Computed values

| Formula | Symmetry | Theory | Result |
|---|---|---|---|
| Ca₂[B₃O₃(OH)₆](OH)·3H₂O | P1̄ | r²SCAN | average QTAIM charge of Ca 1.66 e; average QTAIM charge of H 0.62 e; average QTAIM charge of B 2.43 e; average QTAIM charge of O -1.44 e |
| Ra₃PI₂ | C2/m | r²SCAN+rVV10 | average QTAIM charge of Ra 1.31 e; average QTAIM charge of P -2.04 e; average QTAIM charge of I -0.94 e |
| Y₁₂Co₅Sb | Immm | r²SCAN | average QTAIM charge of Co -2.12 e; average QTAIM charge of Sb -2.12 e |
| Sr₂CuAu₆Si | R3̄m | r²SCAN | average QTAIM charge of Sr 1.51 e; average QTAIM charge of Cu 0.22 e; average QTAIM charge of Au -0.76 e; average QTAIM charge of Si 1.32 e |
| Na₂Li₂SrBi₂ | R3̄m | r²SCAN+rVV10 | average QTAIM charge of Na 0.77 e; average QTAIM charge of Li 0.86 e; average QTAIM charge of Sr 1.39 e; average QTAIM charge of Bi -2.32 e |
| K₄VBr₆ | R3̄c | r²SCAN+U+rVV10 | average QTAIM charge of K 0.85 e; average QTAIM charge of V 1.35 e; average QTAIM charge of Br -0.79 e |
| Sc₅W₂C₇ | Cmmm | r²SCAN | average QTAIM charge of Sc 1.68 e; average QTAIM charge of W 0.96 e; average QTAIM charge of C -1.47 e |
| Cs₃Pb₂I₅Cl₂ | I4/mmm | r²SCAN+rVV10 | average QTAIM charge of Cs 0.87 e; average QTAIM charge of Pb 1.06 e; average QTAIM charge of I -0.64 e; average QTAIM charge of Cl -0.77 e |
| NH4CrF4 | P42/mbc | r²SCAN+U+rVV10 | average QTAIM charge of N -1.16 e; average QTAIM charge of H 0.51 e; average QTAIM charge of Cr 2.08 e; average QTAIM charge of F -0.74 e |
| Y₂CuAl | Amm2 | r²SCAN | average QTAIM charge of Y 1.45 e; average QTAIM charge of Cu -1.75 e; average QTAIM charge of Al -1.14 e |
| ordered YGe₀.₂₅Si₀.₇₅ | Pmm2 | r²SCAN | average QTAIM charge of Y 1.52 e; average QTAIM charge of Ge -1.56 e; average QTAIM charge of Si -1.50 e |
| Eu3Ga5 | Cmcm | r²SCAN | average QTAIM charge of Eu 1.19 e; average QTAIM charge of Ga -0.71 e |
| SrMg₂Sn₂O₇ | I4/mmm | r²SCAN | average QTAIM charge of Sr 1.66 e; average QTAIM charge of Mg 1.75 e; average QTAIM charge of Sn 2.60 e; average QTAIM charge of O -1.48 e |
| NaLaCr₂O₈ | I4̄m2 | r²SCAN | average QTAIM charge of Na 0.91 e; average QTAIM charge of La 2.28 e; average QTAIM charge of Cr 2.20 e; average QTAIM charge of O -0.95 e |
| LiVCoGa | F4̄3m | r²SCAN | average QTAIM charge of Li 0.81 e; average QTAIM charge of V 0.86 e; average QTAIM charge of Co -1.21 e; average QTAIM charge of Ga -0.46 e |
| MnRu5Ir6 | Cmmm | r²SCAN | average QTAIM charge of Mn 0.93 e; average QTAIM charge of Ru 0.24 e; average QTAIM charge of Ir -0.35 e |
| Sr₂Ag₄In₅ | Fmmm | r²SCAN | average QTAIM charge of Sr 1.41 e; average QTAIM charge of Ag -0.56 e; average QTAIM charge of In -0.12 e |
| Sr₆ScCr(BO₃)₆ | R3̄ | r²SCAN+U | average QTAIM charge of Sr 1.65 e; average QTAIM charge of Sc 2.16 e; average QTAIM charge of Cr 1.92 e; average QTAIM charge of B 2.39 e; average QTAIM charge of O -1.58 e |
| CsEr₂Cu₃S₅ | Cmcm | r²SCAN | average QTAIM charge of Cs 0.79 e; average QTAIM charge of Er 1.93 e; average QTAIM charge of Cu 0.46 e; average QTAIM charge of S -1.21 e |
| Ag3PoF7 | Cm | r²SCAN | average QTAIM charge of Ag 0.79 e; average QTAIM charge of Po 2.79 e; average QTAIM charge of F -0.74 e |
| CdCo(AsO₄)(OH) | Pnma | r²SCAN+U | average QTAIM charge of Cd 1.40 e; average QTAIM charge of Co 1.45 e; average QTAIM charge of H 0.64 e; average QTAIM charge of As 2.79 e; average QTAIM charge of O -1.25 e |
| HgAs2 | C2/m | r²SCAN+rVV10 | average QTAIM charge of Hg 0.09 e; average QTAIM charge of As -0.05 e |
| Y₃Cu₄Zn₄ | Immm | r²SCAN | average QTAIM charge of Y 1.71 e; average QTAIM charge of Cu -0.86 e; average QTAIM charge of Zn -0.42 e |
| Rb₃In(IO₃)₆ | P1̄ | r²SCAN | average QTAIM charge of Rb 0.89 e; average QTAIM charge of In 2.09 e; average QTAIM charge of I 2.70 e; average QTAIM charge of O -1.16 e |
| AlAsO4 | P3121 | r²SCAN | average QTAIM charge of Al 2.59 e; average QTAIM charge of As 2.97 e; average QTAIM charge of O -1.39 e |
| La2Co2Ga2C | C2/m | r²SCAN | average QTAIM charge of La 1.51 e; average QTAIM charge of Co -0.31 e; average QTAIM charge of Ga -0.56 e; average QTAIM charge of C -1.28 e |
| ZrTi₂Ni₂ | P4/mbm | r²SCAN | average QTAIM charge of Zr 0.73 e; average QTAIM charge of Ti 1.20 e; average QTAIM charge of Ni -1.56 e |
| TiPdPt | Pnma | r²SCAN | average QTAIM charge of Ti 1.59 e; average QTAIM charge of Pd -0.54 e; average QTAIM charge of Pt -1.05 e |
| C₂₂H₃₀MnN₁₂O₈ | P1̄ | r²SCAN+rVV10 | average QTAIM charge of Mn 1.57 e; average QTAIM charge of C 0.59 e; average QTAIM charge of O -1.26 e; average QTAIM charge of N -0.93 e; average QTAIM charge of H 0.23 e |
| ordered Cs₁.₅Rb₀.₅TeO₄ | P3̄m1 | r²SCAN | average QTAIM charge of Cs 0.89 e; average QTAIM charge of Rb 0.89 e; average QTAIM charge of Te 3.11 e; average QTAIM charge of O -1.22 e |
| Y4Bi2Sb | I-42d | r²SCAN+rVV10 | average QTAIM charge of Y 1.45 e; average QTAIM charge of Bi -1.89 e; average QTAIM charge of Sb -2.02 e |
| HfRh₅Zn₂ | I4/mmm | r²SCAN | average QTAIM charge of Hf 1.81 e; average QTAIM charge of Rh -0.52 e; average QTAIM charge of Zn 0.41 e |